| Compound | Space group | System | Theory | Remark | Result |
|---|---|---|---|---|---|
| rutile GeO<sub>2</sub> | - | W incorporated on the Ge sublattice, charge +2, atom: O with 1 W at 1.90 Å and 2 Ge at 1.95 to 1.98 Å, 1.9 Å from the defect | DFT-r2SCAN | - | ground-state Bader charge of O -1.19 e; Bader charge difference Δq of O (defective minus pristine crystal) 0.10 e |
| isolated Xe⁰–Pb⁰ atom pair | - | most stable electronic state found, E = 0 for the dissociated atoms | scalar-relativistic LDA | not checked against measurements; lacks spin-orbit coupling, which matters here | V(r = 1.2 Å) 166.2 eV; V(r = 1.3 Å) 112.4 eV; V(r = 1.4 Å) 77.30 eV; V(r = 1.5 Å) 53.77 eV; V(r = 1.6 Å) 37.65 eV; V(r = 1.8 Å) 18.52 eV |
| tetragonal (P42/nmc) ZrO2 with Nb on 12.5% of the cation sites and compensating vacancies on 3.12% of the cation sites | - | stress-free, one quasi-random Zr27Nb4O64 cell | DFT-r2SCAN | the same calculation in r2SCAN+rVV10 missed its lab check | relative energy (polar Pca2_1 phase = 0) 15.5 meV per formula unit |
| amorphous indium gallium zinc oxide with an atomic ratio of In:Ga:Zn = 2:1:1 | - | O atom (bonded to 1 In, 1 Ga and 1 Zn; 2.93 Å from the defect) at interstitial H (charge -1; as H on metal; nearest metals In at 1.9 Å, In at 1.9 Å, In at 2.9 Å, Zn at 3.3 Å and Ga at 3.4 Å) | HSE06 on r2SCAN geometries | such values missed their lab check; a learned potential made the glass; usually not the lowest form at this charge | nuclear quadrupole coupling constant C_Q of ¹⁷O 5.09 MHz |
| GeS<sub>2</sub> in non-crystalline form | - | one He atom, at the limiting aperture of a single model cell, centered 2.25 Å from the closest atom of the undeformed glass, with a nearest contact of 2.66 Å from diffusant He to network S | rev-vdW-DF2 on r2SCAN+rVV10 geometries | not checked against measurements; a learned potential made the glass | permeation barrier (highest point on the lowest-barrier path through the glass, relative to the free gas) 0.34 eV; diffusion activation energy E<sub>D</sub> (maximum along the most favourable pathway through the glass, measured from the most stable site) 0.39 eV |
| monoclinic HfO<sub>2</sub> | P2<sub>1</sub>/c, No. 14 | In-vacancy pair (In<sub>Hf</sub>–V<sub>O</sub>), 3-fold Hf-coordinated O site, mean distance 2.08 Å, total magnetic moment 1 μB for q = +2 and 0 μB for q = +1 | DFT-HSE06 | such energies were too low in their lab check | vertical emission energy for radiative electron capture at charge state +2 4.12 eV |
| gas-to-solid reaction forming one Co(s) from Co(CH<sub>2</sub>CHCH<sub>2</sub>)(CO)<sub>3</sub>(g) and 1/2 H<sub>2</sub>(g), with 3/2 C<sub>2</sub>H<sub>4</sub>(g) and 3 CO(g) as by-products | - | - | ωB97M-V with measured sublimation enthalpies | this method missed its lab check | change in enthalpy on reaction, ΔH, at 298 K 0.19 eV |
| bare (111) face of platinum | - | reaction aniline → NHPh* + H* (by N-H scission), 1.07 nm² surface unit cell, gas-phase pressure of 10 Pa | transition-state theory on r2SCAN+rVV10 | this method missed its lab check on sticking probabilities; assumes that the H is carried off; its electronic state is in doubt | log10 of the net turnover frequency in s⁻¹ at 150 °C, neglecting competing reactions 2.0; log10 of the net turnover frequency in s⁻¹ at 250 °C, neglecting competing reactions 3.8; log10 of the net turnover frequency in s⁻¹ at 350 °C, neglecting competing reactions 4.3; log10 of the net turnover frequency in s⁻¹ at 450 °C, neglecting competing reactions 4.3 |
| hcp Ru(0001) / 7.2 N atoms per nm² / CsCl-type RuAl(110) junction | - | bottom layer first, 15 lower to 8 upper surface cells, strain at most 2%, close-packed rows parallel | r2SCAN + Landauer transport | this method missed its lab check on sharp joins of pure metals; an idealized interface; it has moments that may be an artifact; a lower structure may exist | area-normalized resistance 1.67 fΩ m²; mean reflection coefficient for electrons arriving from the bottom Ru layer 74.3 %; ⟨R⟩ from the top RuAl side 68.3 %; Landauer–Büttiker conductance per unit area 0.4282 ×10¹⁵ S/m² |
| a-SiO<sub>2</sub> with a surface OH coverage of 4.1 per nm² | - | reaction O-[C3H9Si]* + WF6 → O-WF5* + [C3H9Si]F at a full inhibitor layer of (dimethylamino)trimethylsilane (bound by SiMe3(NMe2) + H* → SiC3H9* + C2H7N; 2.8 per nm²), 1.45 nm² surface unit cell, gas-phase pressure of 10 Pa | transition-state theory on r2SCAN+rVV10 | not checked against measurements; one patch of a glass that a learned potential made; the slab has a lower form; with estimated vibrations | Arrhenius E<sub>a</sub> of the reaction from the adsorbed state at 400 °C 1.43 eV; log10 of the first-order pre-exponential factor for reaction of the adsorbed species in s⁻¹ at 400 °C 10.6; lg(k/s⁻¹) for the reaction starting from the adsorbed state, 400 °C -0.1; log10 of the back-reaction rate constant in s⁻¹ at 400 °C 1.3; log10 of the reaction probability per impingement at T = 400 °C -14.1 |
| reaction MoO(EtCp)* → MoO* + (EtCp)* on Mo(110) | - | - | optB88-vdW//rev-vdW-DF2 | this method puts whole depositions too far uphill | reaction energy at infinite separation of the adsorbed species 0.47 eV |
| amorphous indium gallium zinc oxide with an atomic ratio of In:Ga:Zn = 2:1:2 | - | O atom (neighbours Zn at 1.99 Å (which has 4 O), In at 2.05 Å (4 O), In at 2.12 Å (5 O), Zn at 2.12 Å (4 O); 3.0 Å from the defect) at an O vacancy (charge 0; the missing O was bonded to 1 In, 1 Ga and 1 Zn; nearest metals Ga at 1.6 Å, Zn at 1.6 Å, In at 2.0 Å, In at 3.5 Å and Ga at 3.6 Å), 1 eV broadening applied, energy calibrant: measured ZnO peak | LAK with a full core hole on r2SCAN geometries | such values missed their lab check; a learned potential made the glass | X-ray absorption onset E<sub>onset</sub> at the O K edge (0.25 Mb criterion) 531.05 eV; center of gravity of the O K-edge absorption from 528 to 548 eV 538.86 eV; oxygen K-edge absorption peak energy (1st of 2 peaks) 533.5 eV; O K-edge NEXAFS peak energy (2nd peak out of 2) 540.2 eV |